Simulation summary

GaAs (F4̄3m), As PKA, E_PKA = 27.1 eV, one run, T = 0 K, 144 atoms, CN = 4 (Ga), initial velocity ≈3° off [110] and 33° off the PKA→bonded neighbor vector, impact parameter b = 0.2 Å to As 4.0 Å ahead
functional: r²SCAN molecular dynamics
instantaneous KE of the primary recoil (t = 5.37 fs): 25.84 eV
instantaneous KE of the primary recoil (t = 8.15 fs): 24.05 eV
instantaneous KE of the primary recoil (t = 12.56 fs): 19.85 eV
instantaneous KE of the primary recoil (t = 19.21 fs): 15.64 eV
instantaneous KE of the primary recoil (t = 26.37 fs): 14.70 eV
instantaneous KE of the primary recoil (t = 40.45 fs): 8.58 eV

zinc-blende AlAs (F-43m), N migration by the interstitial mechanism, path: the lowest for long-range travel, charge -1
functional: HSE06 hybrid DFT
remark: not checked against measurements
migration energy: 1.71 eV
pressure derivative of the migration barrier, dE_m/dP: -3.5 Å³
lowest slope of migration energy vs. tensile biaxial strain in the (001) plane among hop orientations: -56 meV/%
strain derivative of the migration barrier for biaxial strain in the (001) plane (tensile positive), maximum over orientations: 64 meV/%
lowest (signed) strain coefficient of the migration energy among orientations, under uniaxial tension along [110]: -50 meV/%
maximum strain derivative of the migration barrier over orientations, uniaxial stress along [110] (tensile strain positive): 61 meV/%

(113)[11̄0] symmetric tilt grain boundary in C11b WSi₂
functional: LAK + Landauer transport
remark: the same calculation in r2SCAN missed its lab check on pure metals' clean boundaries; sensitive to the cell, as the crystal has few channels
resistance-area product: 24.6 fΩ m²
mean electron reflection probability: 78.1 %
areal Landauer conductance: 0.03179 ×10¹⁵ S/m²

H₂O₂ on an amorphous SiO₂ surface with an Si-CH₃ density of 4.1 nm⁻², molecularly adsorbed at 0.69 per nm²
functional: r²SCAN+rVV10
remark: one small patch, and a learned potential made the glass; at best metastable, as a reacted form is lower in r2SCAN+rVV10
adsorbate charge state from Bader charge analysis (net charge, electron gain negative): -0.03 e
vacuum-level change caused by the adsorbate: 0.20 eV

BH2 adsorbed on Mo(110) precovered with 1.7 (CH3)3CN per nm², 1.75 nm² cell
functional: r²SCAN+rVV10//rev-vdW-DF2
remark: the same calculation in rev-vdW-DF2 missed its lab check on clean surfaces; the clean surface's cell may differ in width
weakening of adsorption relative to the clean surface (positive if weaker): -0.11 eV

amorphous oxide with a metal composition of In:Ga:Zn = 5:1:3, O atom (bonded to 2 In and 2 Zn; 3.77 Å from the defect) at an O vacancy holding one H (charge +1; as H on metal; the missing O was bonded to 1 Ga and 2 Zn; nearest metals Ga at 1.8 Å, Zn at 2.0 Å, Zn at 2.3 Å, Zn at 2.9 Å and Zn at 3.2 Å)
functional: r2SCAN meta-GGA
remark: not checked against measurements; a learned potential made the glass; without the cell's charged background, about 0.2 eV higher per unit of positive charge; with the core hole its sign may differ
initial-state oxygen 1s core-electron binding energy minus its mean value in the film without defects: -0.10 eV
initial-state oxygen 1s core-electron binding energy minus that of the same atom without the defect: 0.10 eV

third transition state in the aqueous cleavage of the Si-As bond of Si(OH)3-AsH2 (a cluster model of arsenic-doped silicon) by HF2⁻, 3 further explicit waters, etchant at 1 mol/L, associative path; at this point: H transfer
functional: B3LYP-D4/C-PCM
interatomic distance r(Si-As) for the bond to the departing group: 4.004 Å
magnitude of the imaginary frequency ν‡: 820 cm-1

Ti at the coincidence interface of Ru(0001) with Ti(0001), one solute atom per 1.01 nm², with Ti strained 2.2% and 2.2% to fit a 16:13 surface-cell match at 13.9° rotation
functional: DFT (PBEsol)
remark: the same calculation in r2SCAN missed its lab check; an idealized interface, with no sites tried inside the Ti; the conductor would break within itself first
Rice-Wang change in cleavage work per impurity atom (negative when embrittling), impurity left on the Ru side of the cleaved interface: -0.31 eV

grain-boundary Co in fcc Cu (Σ27 symmetric tilt, (115) plane, [11̄0] axis), substitutional at the most open Cu site, one solute per 1.00 nm²
functional: r2SCAN meta-GGA
remark: this method missed its lab check
solute segregation energy, referenced to a substitutional site in bulk Cu (negative values favour segregation): -0.02 eV

Al₃Ru₂ (I4/mmm), vacancy on the Al sublattice, aluminum site at Wyckoff position 4e
functional: RPBE + dilute-defect thermodynamics
remark: not checked against measurements
effective defect formation energy in the stoichiometric compound at low temperature: 2.03 eV

bare W(110) slab, surface W atom (bonded to 10 W, and to O of the adsorbate; level with the adsorbate-free surface's top heavy atom; one of 5 alike) beside reacted O3 (split into 3 × O (on W)), surface concentration Γ = 0.88 nm⁻²
functional: r²SCAN+rVV10
remark: other products may be lower
smallest bonded W–W distance: 2.67 Å
length of the longest tungsten–tungsten bond: 3.20 Å
substrate–adsorbate bond distance d(W–O): 2.03 Å

bulk ZnO (P63mc), etch reaction ZnO(s) + 2 HCl(g) + 2 CO(g) → ZnCl2(CO)2(g) + H2O(g)
functional: r²SCAN+rVV10
ΔE_rxn per atom removed (overall reaction): -0.40 eV

amorphous ternary oxide containing indium and gallium in a mole ratio of 2 to 1, In atom (neighbours O at 2.10, 2.21, 2.22, 2.22 and 2.33 Å; H at 1.88 Å; nearest metal Ga at 3.04 Å; 1.88 Å from the defect) at an O vacancy holding two H (charge 0; as two H on metals; the missing O was bonded to 3 In and 1 Ga; nearest metals Ga at 1.9 Å, In at 2.2 Å, In at 2.3 Å, In at 2.5 Å and In at 3.4 Å)
functional: HSE06 on r²SCAN geometries
remark: such values missed their lab check, which had only other elements; a learned potential made the glass
¹¹⁵In nuclear quadrupole coupling constant (C_Q): -120 MHz
ηQ: 0.62

rutile GeO2 (P42/mnm), vacancy of Ge next to a vacancy of O, charge -1, spin 1/2, about Cs symmetry, nucleus: Ge with 6 O at 1.74 to 1.96 Å, 1.91 Å from the atom with the most spin
functional: HSE06 hybrid DFT
remark: the isotropic part lacks core polarization
⁷³Ge principal hyperfine coupling constant of smallest magnitude: 9.81 MHz
intermediate-magnitude principal value of the ⁷³Ge hyperfine tensor: 10.1 MHz
germanium-73 hyperfine interaction along the principal axis of strongest coupling: 11.0 MHz

amorphous In-Zn oxide (In:Zn = 1:1), O atom (bonded to 3 In and 1 Zn; 3.96 Å from the defect) at interstitial H (charge +1; as a hydroxyl; nearest metals Zn at 2.4 Å, Zn at 2.6 Å, In at 2.6 Å, In at 2.8 Å and In at 3.0 Å)
functional: LAK on r²SCAN geometries
remark: such values missed their lab check; a learned potential made the glass
electric quadrupole coupling constant C_Q of the O-17 nucleus: 2.15 MHz

an isolated pair of neutral H and Hf atoms, lowest electronic state found, head-on collision, by centre-of-mass energy
functional: scalar-relativistic ωB97M-V
remark: not checked against measurements; lacks spin-orbit coupling, which matters here
minimum internuclear distance at a collision energy of 1 eV: 1.241 Å
minimum internuclear distance at a collision energy of 3 eV: 1.153 Å
minimum internuclear distance at a collision energy of 10 eV: 0.975 Å
minimum internuclear distance at a collision energy of 30 eV: 0.764 Å
minimum internuclear distance at a collision energy of 100 eV: 0.540 Å

bare amorphous InGaZnO4, C atom (bonded to 3 F and C; C-F 1.33 to 1.39 Å, C-C 1.51 Å) of intact adsorbed hexafluoroacetylacetone (enol), coverage 0.86 per nm²
functional: HSE06 ΔSCF on r²SCAN+rVV10 geometries
remark: its lab check passed, but had no case like this; one small patch, and a learned potential made the glass; at best metastable, as a reacted form is lower; a bond of the surface opens
C 1s core-electron binding energy (CEBE) from the adsorbate-free substrate's vacuum level on a scale anchored to one measured line: 298.53 eV

free-standing (011) slab of polar orthorhombic (Pca21) HfO₂ with 8 cation layers, polar axis ∥ c, 1×2 cell (74 Å²), F⁻ added on the (+) face and O→F substitution on the (−) face, 3 each per cell
functional: r²SCAN+rVV10
remark: not checked against measurements; it may have no barrier to the lower form; only metastable
mean cation Bader charge QB in cation layer 7 from the positively polarised surface: 2.66 e
mean cation Bader charge QB in cation layer 8 from the positively polarised surface: 2.63 e

Ru(0001) (clean surface), reaction [C4H9S]* + Hf(OiPr)4 → OiPr* + [C4H9S]Hf(OiPr)3 (Hf(OiPr)4 = tetraisopropoxohafnium) at a full inhibitor layer of butanethiol (bound by BuSH → C4H9S* + ½ H2; 5.7 per nm²), less one molecule per cell,, cell footprint 1.57 nm², gas pressure set to 10 Pa
functional: transition-state theory on r²SCAN+rVV10
remark: not checked against measurements; a structure isn't fully relaxed; from a constrained structure, not a true saddle; the final products' energy is unknown; with estimated vibrations
log10 of the net rate per site in s⁻¹ at 150 °C, ignoring competing reactions: -54.0
log10 of the net rate per site in s⁻¹ at 250 °C, ignoring competing reactions: -44.6
log10 of the net rate per site in s⁻¹ at 350 °C, ignoring competing reactions: -38.2

amorphous In-Ga-Zn oxide (In:Ga:Zn = 2:1:1), In atom (bonded to 5 O at 2.07 to 2.31 Å), defect-free, quenched sample 1
functional: HSE06 on r²SCAN geometries
remark: such values missed their lab check, which had only other elements; a learned potential made the glass
¹¹⁵In nuclear quadrupole coupling constant (C_Q): -266 MHz

amorphous oxide with a metal composition of In:Ga:Zn = 1:3:6, O atom (bonded to 1 In and 3 Zn at 1.92 to 2.12 Å), defect-free, melt-quenched sample 3
functional: LAK on r²SCAN geometries
remark: such values missed their lab check; a learned potential made the glass
electric quadrupole coupling constant C_Q of the O-17 nucleus: 2.77 MHz

gas-phase dissociative electron attachment e⁻ + (SiH2O)3 → H5O3Si3⁻ (SMILES O1[SiH]O[SiH2]O[SiH2]1) + H, parent molecule: cyclotrisiloxane
functional: ωB97M-V//ωB97X-D3(BJ)
remark: not checked against measurements
thermochemical threshold Eth(0 K): 2.20 eV

asymmetric 46.8° grain boundary (1 -12 8)/(14 -3 2) (Σ19) in fcc Ir
functional: r²SCAN + Landauer transport
remark: this method missed its lab check
resistance-area product: 0.510 fΩ m²
electron reflection coefficient R (mean), (1 1̄2 8) side incidence: 50.9 %
electron reflection coefficient R (mean), (14 3̄ 2) side incidence: 51.1 %
areal Landauer conductance: 1.000 ×10¹⁵ S/m²

gas-phase reaction MoF(OH)4 → Mo(OH)4 + F
functional: a collision-limit estimate on ωB97M(2)//PBE0-D3(BJ)
remark: not checked against measurements
log10 of an upper bound on the high-pressure rate constant in s⁻¹ at 200 °C: -32.2
log10 of an upper bound on the high-pressure rate constant in s⁻¹ at 300 °C: -23.4
log10 of an upper bound on the high-pressure rate constant in s⁻¹ at 400 °C: -17.3

HfSiO₄ (I4₁/amd), F dopant on an O site
functional: HSE06 hybrid DFT
F–Si nearest-neighbour bond length for charge +1: 1.67 Å
distance of the F atom from the lattice site, charge +1: 0.16 Å
F–Hf nearest-neighbour bond length for charge -1: 2.07 Å
distance of the F atom from the lattice site, charge -1: 0.12 Å

Hf(N(CH3)2)3N adsorbed on Hf/N-terminated HfN(100)
functional: r²SCAN+rVV10//rev-vdW-DF2
remark: the same calculation in rev-vdW-DF2 missed its lab check; the program warned about an electronic state
E_f (vs. Hf(s), CH₄(g), NH₃(g), H₂(g)): 0.24 eV

gas-phase ligand-exchange reaction SiH₃N(CH₃)₂ + SiH₂I₂ → SiH₃I + SiH₂IN(CH₃)₂
functional: transition-state theory with Eckart tunneling on PBE0-D3(BJ)//ωB97X-D3(BJ)
remark: not checked against measurements
log10 k_HPL at 100 °C (k in cm³/molecule/s): -21.9
log10 k_HPL at 200 °C (k in cm³/molecule/s): -20.7
log10 k_HPL at 300 °C (k in cm³/molecule/s): -19.8
log10 k_HPL at 400 °C (k in cm³/molecule/s): -19.2

AlNi (Pm3̄m), migration of the Ar interstitial
functional: PBEsol on rescaled r²SCAN geometries
remark: not checked against measurements; the small cell strains the interstitial, raising its energy; the small cell strains the saddle, raising its energy
migration barrier for 3D diffusion without ZPE correction: 0.16 eV
3D diffusion barrier with r2SCAN zero-point correction: 0.14 eV

rhombohedral MoS₂, As interstitial
functional: HSE06 hybrid DFT
As–S nearest-neighbour bond length for charge +3: 2.37 Å
As–S nearest-neighbour bond length for charge +2: 2.30 Å
As–S nearest-neighbour bond length for charge +1: 2.26 Å
As–S nearest-neighbour bond length for charge -1: 1.99 Å

junction with 15.3 O atoms per nm² sandwiched between (001)-oriented C54 TiSi₂ electrodes, stacking order from bottom to top, parallel close-packed directions, axes chosen so that a < b < c
functional: r²SCAN + Landauer transport
remark: this method missed its lab check on sharp joins of pure metals; an idealized interface; a lower structure may exist
resistance-area product: 9.63 fΩ m²
mean electron reflection probability: 83.8 %
areal Landauer conductance: 0.08708 ×10¹⁵ S/m²

cation-codoped polar orthorhombic Hf₀.₅Zr₀.₅O₂ containing In (12.5% of cation sites) and Nb (12.5% of cation sites), zero pressure, single Hf₁₂Zr₁₂In₄Nb₄O₆₄ SQS realization, uniform (no nucleation or domain walls) switching through the tetragonal phase
functional: DFT-LDA
remark: the same calculation in r2SCAN+rVV10 missed its lab check; real films switch at far lower fields
forward intrinsic coercive field (maximum-slope estimate from the switching path): 10.9 MV/cm
theoretical intrinsic coercivity from the steepest slope of the polarization-reversal path, backward: 13.0 MV/cm

gas-phase dissociative electron attachment e⁻ + ZrH(NHMe)3 → ZrH(NHMe)2 + NHMe⁻
functional: ωB97M-V//ωB97X-D3(BJ)
remark: not checked against measurements
thermochemical threshold Eth(0 K): 3.73 eV